According to r²SCAN, AgPSe (space group Pnma) has an enthalpy of formation of -0.1 eV atom⁻¹.

At the PBEsol+DMFT level, NbGa (space group I41/amd) shows a highest long-lived on-site d-electron moment in the paramagnetic (PM) phase of 0.063 Bohr magnetons, a maximum equal-time d-shell moment of 1.736 Bohr magnetons and a mass enhancement factor of 1.112.

According to r2SCAN+D3(BJ), NbVTe4 (space group P-3m1) (3 + 3 superlattice) has a magnetic moment of 0.2 μB/atom.

According to LDA, a two-dimensional structure of CaTlSCl (two layers, turned 180°, Tl over S) (remark: doubtful) has an IP of 7.1 eV.

According to optB88-vdW, CoAg2NiAl4 (space group Pmmm) has a magnetic moment of 0.0 μB/atom.

At the PET-MAD-S 1.6+D3(BJ) (machine-learned potential) level, ordered SrMg0.5Zn0.5PF (space group P-4m2) (1 + 1 superlattice) shows an enthalpy of formation of -2.3 eV atom⁻¹.

According to MACE-MPA-0 (machine-learned potential), ordered Ba0.5Ca0.5O2 (space group Cmmm) (1 + 1 superlattice) has an enthalpy of formation of -1.9 eV atom⁻¹.

At the mBEEF level, BaAuGa (space group Pnma) shows a DOS within ~0.4 eV of E_F of 0.481 states/eV per atom.